Simulation summary

* vacancy-ordered double perovskite Cs2HfBr6 (Fm-3m), (111) surface, 6.2 Å film: HSE ionization energy 7.1 eV
* MgBaS2 (100) surface (Pnma), 3.6 Å film: GGA-PBEsol ionization energy 4.7 eV
* ordered In0.2Ga0.2Al0.6As (010) surface (Cm), 4.1 Å film: r²SCAN ionization energy 5.7 eV
* SnPb4S4Se (010) surface (Imm2), 8.9 Å film: HISS+SOC ionization energy 4.8 eV
* InGeS3, nanosheet: r²SCAN+D3(BJ)-ATM ionization energy 5.9 eV
* Ba2OHI, (100) thin film, about 12 Å thick (on the ordered crystal's own axes), with Ca for the outermost Ba: HSE ionization energy 5.9 eV
* RuSr2H6 (110) surface (Fm-3m), 10.6 Å film: HISS ionization energy 5.2 eV
* CrI3 (R-3), sheet, 1 layer: MVS ionization energy 6.4 eV